chalcopyrite cadmium germanium phosphide (I-42d, tetragonal)
functional: HSE06
magnetic moment: 0.00 μB per atom

TlSnTe2 (R-3m, rhombohedral)
functional: r2SCAN+rVV10
magnetic moment: 0.00 μB per atom